Calculated properties

[r2SCAN + Boltzmann transport with a constant mean free path] tetragonal YBi2Cu2O4Se2 (space group I4/mmm, #139), r2SCAN-optimized geometry (remark: not checked against measurements): three-axis average of the transverse orbital MR at a field-mean free path product of 100 T nm = 1.5 %, three-axis average of the transverse orbital MR at a field-mean free path product of 1000 T nm = 49 %, longitudinal orbital magnetoresistance Δρ/ρ at Bℓ = 100 T nm, averaged over three axes = 0.32 %, longitudinal orbital magnetoresistance Δρ/ρ at Bℓ = 1000 T nm, averaged over three axes = 6.9 %
[r2SCAN + Boltzmann transport with a constant mean free path] hexagonal Sc5Sn3 (space group P6_3/mcm, #193), r2SCAN-optimized geometry (remark: not checked against measurements): three-axis average of the transverse orbital MR at a field-mean free path product of 100 T nm = 2.2 %, three-axis average of the transverse orbital MR at a field-mean free path product of 1000 T nm = 57 %, longitudinal orbital magnetoresistance Δρ/ρ at Bℓ = 100 T nm, averaged over three axes = 0.90 %, longitudinal orbital magnetoresistance Δρ/ρ at Bℓ = 1000 T nm, averaged over three axes = 19 %
[r2SCAN + spin-orbit coupling + Boltzmann transport with a constant mean free path] WRh3 (space group P63/mmc), r2SCAN structure (remark: not checked against measurements): three-axis average of the transverse orbital MR at a field-mean free path product of 100 T nm = 1.2 %, three-axis average of the transverse orbital MR at a field-mean free path product of 1000 T nm = 36 %, longitudinal orbital magnetoresistance Δρ/ρ at Bℓ = 100 T nm, averaged over three axes = 0.30 %, longitudinal orbital magnetoresistance Δρ/ρ at Bℓ = 1000 T nm, averaged over three axes = 7.1 %
[r2SCAN + Boltzmann transport with a constant mean free path] tetragonal CaNi2Si2 (space group I4/mmm, #139), r2SCAN-optimized geometry (remark: not checked against measurements): three-axis average of the transverse orbital MR at a field-mean free path product of 100 T nm = 1.2 %, three-axis average of the transverse orbital MR at a field-mean free path product of 1000 T nm = 31 %, longitudinal orbital magnetoresistance Δρ/ρ at Bℓ = 100 T nm, averaged over three axes = 0.60 %, longitudinal orbital magnetoresistance Δρ/ρ at Bℓ = 1000 T nm, averaged over three axes = 16 %
[PBEsol + Boltzmann transport with a constant mean free path] tetragonal YTe2 (space group P4/nmm, #129), r2SCAN-optimized geometry (remark: not checked against measurements; without dispersion, so weakly bound layers or chains may lie too far apart): three-axis average of the transverse orbital MR at a field-mean free path product of 100 T nm = 0.89 %, three-axis average of the transverse orbital MR at a field-mean free path product of 1000 T nm = 44 %, longitudinal orbital magnetoresistance Δρ/ρ at Bℓ = 100 T nm, averaged over three axes = 0.071 %, longitudinal orbital magnetoresistance Δρ/ρ at Bℓ = 1000 T nm, averaged over three axes = 0.83 %
[PBEsol + Boltzmann transport with a constant mean free path] D019 Ni3Sn, r2SCAN-optimized geometry (remark: not checked against measurements): three-axis average of the transverse orbital MR at a field-mean free path product of 100 T nm = 1.2 %, three-axis average of the transverse orbital MR at a field-mean free path product of 1000 T nm = 32 %, longitudinal orbital magnetoresistance Δρ/ρ at Bℓ = 100 T nm, averaged over three axes = 0.63 %, longitudinal orbital magnetoresistance Δρ/ρ at Bℓ = 1000 T nm, averaged over three axes = 14 %
[r2SCAN + spin-orbit coupling + Boltzmann transport with a constant mean free path] Pd3B (space group Pnma), r2SCAN structure, axes c < a < b (remark: not checked against measurements): three-axis average of the transverse orbital MR at a field-mean free path product of 100 T nm = 3.2 %, three-axis average of the transverse orbital MR at a field-mean free path product of 1000 T nm = 58 %, longitudinal orbital magnetoresistance Δρ/ρ at Bℓ = 100 T nm, averaged over three axes = 1.2 %, longitudinal orbital magnetoresistance Δρ/ρ at Bℓ = 1000 T nm, averaged over three axes = 20 %
[r2SCAN + Boltzmann transport with a constant mean free path] L12 Pd3Sn, r2SCAN-optimized geometry (remark: not checked against measurements): three-axis average of the transverse orbital MR at a field-mean free path product of 100 T nm = 2.8 %, three-axis average of the transverse orbital MR at a field-mean free path product of 1000 T nm = 110 %, longitudinal orbital magnetoresistance Δρ/ρ at Bℓ = 100 T nm, averaged over three axes = 2.2 %, longitudinal orbital magnetoresistance Δρ/ρ at Bℓ = 1000 T nm, averaged over three axes = 48 %